Computed values

r2SCAN+rVV10 predicts that W-site-doped 2H-WSe2 (P63/mmc) with an atomic ratio Mo/(W + Mo) of 4.17% (6.7×10²⁰ cm⁻³) (bulk layered crystal, neutral periodic doping, lattice not relaxed after doping (undoped r2SCAN+rVV10), site symmetry -6m2) (remark: not checked against measurements) has an interatomic distance from Mo averaged over its first nearest neighbors (1NN) of 2.533 Å, a Mo off-center displacement of 0.00 Å and a mean bond distance between the atom to be replaced and its first neighbours in the perfect host crystal of 2.533 Å.